Calculated properties

| crystal | case | method | remark | result |
|---|---|---|---|---|
| *CH₃C → *CH₂C + *H over Ru(101̄1) | - | harmonic transition-state theory on rev-vdW-DF2 | this method missed its lab check on barriers | log10 of the forward rate constant in s⁻¹ at 200 °C 7.1; log10 of the forward rate constant in s⁻¹ at 300 °C 8.0; log10 of the forward rate constant in s⁻¹ at 400 °C 8.7; log₁₀(k_−1/s⁻¹), reverse step, per site with θ = 1 for each reacting adsorbate, T = 300 °C 7.9 |
| SiF₂(CH₃)₂* dissociation into SiF₂CH₃* and CH₃* on Mo(110) | - | harmonic transition-state theory on rev-vdW-DF2 | this method missed its lab check on barriers; DFT didn't follow the whole path | log10 of the forward rate constant in s⁻¹ at 200 °C 5.3; log10 of the forward rate constant in s⁻¹ at 300 °C 6.2; log10 of the forward rate constant in s⁻¹ at 400 °C 6.9; log₁₀(k_−1/s⁻¹), reverse step, per site with θ = 1 for each reacting adsorbate, T = 300 °C -2.1; log10 of the reactive uptake coefficient per gas-surface collision at T = 300 °C -6.0 |
| the reaction Ta(NH2)Cl2* → Ta(HCl)(NH)Cl* on N-terminated ε-TaN(10-11) | - | harmonic transition-state theory on rev-vdW-DF2 | this method missed its lab check on barriers | log10 of the forward rate constant in s⁻¹ at 200 °C -11.1; log10 of the forward rate constant in s⁻¹ at 300 °C -6.7; log10 of the forward rate constant in s⁻¹ at 400 °C -3.6; base-10 logarithm of the reverse reaction rate constant in s⁻¹ at 300 °C 5.3 |
| the reaction Cu(hfac)* → Cu* + hfac* on Cu(111) | hfac: hexafluoroacetylacetonate | harmonic transition-state theory on optB88-vdW//rev-vdW-DF2 | the same calculation in rev-vdW-DF2 missed its lab check on barriers | log10 of the forward rate constant in s⁻¹ at 200 °C 6.4; log10 of the forward rate constant in s⁻¹ at 300 °C 7.5; log10 of the forward rate constant in s⁻¹ at 400 °C 8.3; log₁₀(k_−1/s⁻¹), reverse step, per site with θ = 1 for each reacting adsorbate, T = 300 °C 12.1 |
| surface reaction CH₃CH₂CH₂C_ads → CH₃CH₂CHC_ads + H_ads on TiN(100), N/Ti termination | - | harmonic transition-state theory on optB88-vdW//rev-vdW-DF2 | the same calculation in rev-vdW-DF2 missed its lab check on barriers | log10 of the forward rate constant in s⁻¹ at 200 °C 4.0; log10 of the forward rate constant in s⁻¹ at 300 °C 5.6; log10 of the forward rate constant in s⁻¹ at 400 °C 6.6; log₁₀(k_−1/s⁻¹), reverse step, per site with θ = 1 for each reacting adsorbate, T = 300 °C 8.2 |
| cleavage of hydrogen from surface-bound RuH(PF₃)₄, with Ru(PF₃)₄ and H both staying adsorbed, on RuAl(100) terminated by aluminum | - | harmonic transition-state theory on optB88-vdW//rev-vdW-DF2 | the same calculation in rev-vdW-DF2 missed its lab check on barriers; only an estimate, as no saddle converged | log10 of the forward rate constant in s⁻¹ at 200 °C 12.9; log10 of the forward rate constant in s⁻¹ at 300 °C 12.9; log10 of the forward rate constant in s⁻¹ at 400 °C 12.9; log₁₀(k_−1/s⁻¹), reverse step, per site with θ = 1 for each reacting adsorbate, T = 300 °C 7.4 |
| reaction Hdmap* → dmap* + H* on Ni/Si-terminated NiSi(111) | Hdmap: 1-dimethylamino-2-propanol, dmap: 1-dimethylamino-2-propoxide | harmonic transition-state theory on rev-vdW-DF2 | this method missed its lab check on barriers | log10 of the forward rate constant in s⁻¹ at 200 °C 9.3; log10 of the forward rate constant in s⁻¹ at 300 °C 9.7; log10 of the forward rate constant in s⁻¹ at 400 °C 10.0; log₁₀(k_−1/s⁻¹), reverse step, per site with θ = 1 for each reacting adsorbate, T = 300 °C -2.5; log10 of the reactive uptake coefficient per gas-surface collision at T = 300 °C 0.0 |
| SiF(ads) → F(ads) + Si(ads) on CoSi(100) (Co/Si termination) | - | harmonic transition-state theory on r2SCAN+rVV10//rev-vdW-DF2 | the same calculation in rev-vdW-DF2 missed its lab check on barriers; the slab's lower magnetic state isn't used | log10 of the forward rate constant in s⁻¹ at 200 °C 2.1; log10 of the forward rate constant in s⁻¹ at 300 °C 4.0; log10 of the forward rate constant in s⁻¹ at 400 °C 5.3; log₁₀(k_−1/s⁻¹), reverse step, per site with θ = 1 for each reacting adsorbate, T = 300 °C 5.2 |
| reaction chain-C6* → CCCC* + C2* on Si-terminated PtSi(011) (axes b < a < c) | chain-C6: a chain of bare carbon atoms | harmonic transition-state theory on optB88-vdW//rev-vdW-DF2 | the same calculation in rev-vdW-DF2 missed its lab check on barriers | log10 of the forward rate constant in s⁻¹ at 200 °C -8.6; log10 of the forward rate constant in s⁻¹ at 300 °C -4.9; log10 of the forward rate constant in s⁻¹ at 400 °C -2.3; log₁₀(k_−1/s⁻¹), reverse step, per site with θ = 1 for each reacting adsorbate, T = 300 °C 3.2 |
| reaction cyclo[CH2CH2CHCHCH]* → CpH* + H* on Mo/N-terminated β-Mo2N(001) | - | harmonic transition-state theory on optB88-vdW//rev-vdW-DF2 | the same calculation in rev-vdW-DF2 missed its lab check on barriers | log10 of the forward rate constant in s⁻¹ at 200 °C 10.1; log10 of the forward rate constant in s⁻¹ at 300 °C 10.7; log10 of the forward rate constant in s⁻¹ at 400 °C 11.1; log₁₀(k_−1/s⁻¹), reverse step, per site with θ = 1 for each reacting adsorbate, T = 300 °C 6.3 |
| reaction W((CH3)3CN)2* → W(CH3C(CH2)(CH3)N)((CH3)3CN)* + H* on Si-terminated tetragonal WSi2(112) | - | harmonic transition-state theory on optB88-vdW//rev-vdW-DF2 | the same calculation in rev-vdW-DF2 missed its lab check on barriers | log10 of the forward rate constant in s⁻¹ at 200 °C -3.9; log10 of the forward rate constant in s⁻¹ at 300 °C -1.0; log10 of the forward rate constant in s⁻¹ at 400 °C 1.0; log₁₀(k_−1/s⁻¹), reverse step, per site with θ = 1 for each reacting adsorbate, T = 300 °C -7.1 |
| SiCl₃CH₃* → CH₃* + SiCl₃* on the Si-terminated HfSi(210) surface (b < c < a) | - | harmonic transition-state theory on r2SCAN+rVV10//rev-vdW-DF2 | the same calculation in rev-vdW-DF2 missed its lab check on barriers; only an estimate, as no saddle converged | log10 of the forward rate constant in s⁻¹ at 200 °C 0.9; log10 of the forward rate constant in s⁻¹ at 300 °C 2.8; log10 of the forward rate constant in s⁻¹ at 400 °C 4.0; log₁₀(k_−1/s⁻¹), reverse step, per site with θ = 1 for each reacting adsorbate, T = 300 °C -1.7; log10 of the reactive uptake coefficient per gas-surface collision at T = 300 °C -7.3 |
| reaction H₂* + Br* → HBr* + H* on Al-terminated Al₃Ta(110) | - | harmonic transition-state theory on RPBE//rev-vdW-DF2 | - | base-10 logarithm of the per-site forward rate constant in s⁻¹ at 200 °C and unit coverages -6.1; base-10 logarithm of the per-site forward rate constant in s⁻¹ at 300 °C and unit coverages -3.3; base-10 logarithm of the per-site forward rate constant in s⁻¹ at 400 °C and unit coverages -1.3; log₁₀(k_−1/s⁻¹), reverse step, per site with θ = 1 for each reacting adsorbate, T = 300 °C 12.2 |
| reaction CH₂CHC(O)CHCCC* + O* → CH₂CC(O)CHCCC* + OH* on the Ir(211) surface | - | harmonic transition-state theory on RPBE//rev-vdW-DF2 | the barrier may be far too high, as the path may not begin at the reactant's lowest pose | base-10 logarithm of the per-site forward rate constant in s⁻¹ at 200 °C and unit coverages -6.4; base-10 logarithm of the per-site forward rate constant in s⁻¹ at 300 °C and unit coverages -2.8; base-10 logarithm of the per-site forward rate constant in s⁻¹ at 400 °C and unit coverages -0.3; log₁₀(k_−1/s⁻¹), reverse step, per site with θ = 1 for each reacting adsorbate, T = 300 °C -2.4 |
| *CHNH → *CNH + *H over W(110) | - | harmonic transition-state theory on r2SCAN+rVV10//rev-vdW-DF2 | the same calculation in rev-vdW-DF2 missed its lab check on barriers | log10 of the forward rate constant in s⁻¹ at 200 °C 0.6; log10 of the forward rate constant in s⁻¹ at 300 °C 2.8; log10 of the forward rate constant in s⁻¹ at 400 °C 4.3; log₁₀(k_−1/s⁻¹), reverse step, per site with θ = 1 for each reacting adsorbate, T = 300 °C 0.9 |
| cleavage of hydrogen from surface-bound CH₃NHCH₂CH₂N(CH₃)CH₃, with CH₃N(CH₃)CH₂CH₂NCH₃ and H both staying adsorbed, on CoSi₂(111) terminated by silicon | - | harmonic transition-state theory on rev-vdW-DF2 | this method missed its lab check on barriers | log10 of the forward rate constant in s⁻¹ at 200 °C 7.5; log10 of the forward rate constant in s⁻¹ at 300 °C 8.5; log10 of the forward rate constant in s⁻¹ at 400 °C 9.3; log₁₀(k_−1/s⁻¹), reverse step, per site with θ = 1 for each reacting adsorbate, T = 300 °C 5.9; log10 of the reactive uptake coefficient per gas-surface collision at T = 300 °C 0.0 |
| cleavage of iodine from surface-bound AlClI₃, with AlClI₂ and I both staying adsorbed, on Al₃Ti(110) terminated by aluminum | - | harmonic transition-state theory on RPBE//rev-vdW-DF2 | a bond is so stretched that an adsorbate may be little more than its pieces; further bonds break past the saddle | log10 of the forward rate constant in s⁻¹ at 200 °C 12.2; log10 of the forward rate constant in s⁻¹ at 300 °C 12.2; log10 of the forward rate constant in s⁻¹ at 400 °C 12.2 |
| *CH₂CHC → *CHCHC + *H over Rh(111) | - | harmonic transition-state theory on rev-vdW-DF2 | this method missed its lab check on barriers | log10 of the forward rate constant in s⁻¹ at 200 °C 8.4; log10 of the forward rate constant in s⁻¹ at 300 °C 9.2; log10 of the forward rate constant in s⁻¹ at 400 °C 9.8; log₁₀(k_−1/s⁻¹), reverse step, per site with θ = 1 for each reacting adsorbate, T = 300 °C 8.4 |
| CH₃CCH* → CH₃CC* + H* step on ruthenium/silicon-terminated CsCl-type RuSi(110) | - | harmonic transition-state theory on r2SCAN+rVV10//rev-vdW-DF2 | the same calculation in rev-vdW-DF2 missed its lab check on barriers | log10 of the forward rate constant in s⁻¹ at 200 °C 5.4; log10 of the forward rate constant in s⁻¹ at 300 °C 6.8; log10 of the forward rate constant in s⁻¹ at 400 °C 7.9; log₁₀(k_−1/s⁻¹), reverse step, per site with θ = 1 for each reacting adsorbate, T = 300 °C 6.8; log10 of the reactive uptake coefficient per gas-surface collision at T = 300 °C 0.0 |
| SiHI₂(a) → SiI₂(a) + H(a) step on the C49-TiSi₂(021) slab terminated by Si (bulk cell with a < c < b) | - | harmonic transition-state theory on optB88-vdW//rev-vdW-DF2 | the same calculation in rev-vdW-DF2 missed its lab check on barriers; the surface itself rearranges; a lower path, on which other bonds change too, may exist | log10 of the forward rate constant in s⁻¹ at 200 °C 8.4; log10 of the forward rate constant in s⁻¹ at 300 °C 9.2; log10 of the forward rate constant in s⁻¹ at 400 °C 9.8 |
| elementary step SiF₃I* → SiF₂I* + F* on Si-terminated MoSi₂(101̄1) (hexagonal phase) | - | harmonic transition-state theory on RPBE//rev-vdW-DF2 | a lower path, on which other bonds change too, may exist; further bonds break past the saddle; the reactant is unbound in this method, so this means little | log10 of the forward rate constant in s⁻¹ at 200 °C -3.0; log10 of the forward rate constant in s⁻¹ at 300 °C -0.3; log10 of the forward rate constant in s⁻¹ at 400 °C 1.5 |
| reaction Al(CH3)2(Cp)* → Al(CH3)2* + (Cp)* on Al-terminated γ-TiAl(110) | - | harmonic transition-state theory on rev-vdW-DF2 | this method missed its lab check on barriers; only an estimate, as no saddle converged; further bonds break past the saddle | log10 of the forward rate constant in s⁻¹ at 200 °C 9.1; log10 of the forward rate constant in s⁻¹ at 300 °C 9.7; log10 of the forward rate constant in s⁻¹ at 400 °C 10.2; log₁₀(k_−1/s⁻¹), reverse step, per site with θ = 1 for each reacting adsorbate, T = 300 °C 7.2; log10 of the reactive uptake coefficient per gas-surface collision at T = 300 °C -0.2 |
| H₂* + Cl* → HCl* + H* on the mixed aluminum–nickel-terminated (110) surface of NiAl | - | harmonic transition-state theory on optB88-vdW//rev-vdW-DF2 | the same calculation in rev-vdW-DF2 missed its lab check on barriers; DFT didn't follow the whole path | base-10 logarithm of the per-site forward rate constant in s⁻¹ at 200 °C and unit coverages 1.4; base-10 logarithm of the per-site forward rate constant in s⁻¹ at 300 °C and unit coverages 2.9; base-10 logarithm of the per-site forward rate constant in s⁻¹ at 400 °C and unit coverages 4.0; log₁₀(k_−1/s⁻¹), reverse step, per site with θ = 1 for each reacting adsorbate, T = 300 °C 10.0 |
| dissociation step *Al(C₂H₅)₂F → *Al(C₂H₅)F + *C₂H₅ on the (110) facet of CoAl terminated by both Al and Co | - | harmonic transition-state theory on r2SCAN+rVV10//rev-vdW-DF2 | the same calculation in rev-vdW-DF2 missed its lab check on barriers; the slab's lower magnetic state isn't used | log10 of the forward rate constant in s⁻¹ at 200 °C 12.6; log10 of the forward rate constant in s⁻¹ at 300 °C 12.6; log10 of the forward rate constant in s⁻¹ at 400 °C 12.6; log₁₀(k_−1/s⁻¹), reverse step, per site with θ = 1 for each reacting adsorbate, T = 300 °C 7.9; log10 of the reactive uptake coefficient per gas-surface collision at T = 300 °C 0.0 |